[RPBE + transition-state theory with r2SCAN vibrations] YSi [Cmcm, no. 63], 0.2 at% Y above stoichiometry (remark: the same calculation in r2SCAN missed its lab check on diffusion in compounds; a lower path may exist): E_a of the net-transport (non-tracer) diffusivity of Y along a at 300 °C = 3.22 eV, log10 of the mass-transport (non-tracer) diffusion coefficient of Y along the a axis in cm²/s at 100 °C = -46.4, log10 of the mass-transport (non-tracer) diffusion coefficient of Y along the a axis in cm²/s at 300 °C = -31.2, log10 of the mass-transport (non-tracer) diffusion coefficient of Y along the a axis in cm²/s at 400 °C = -27.0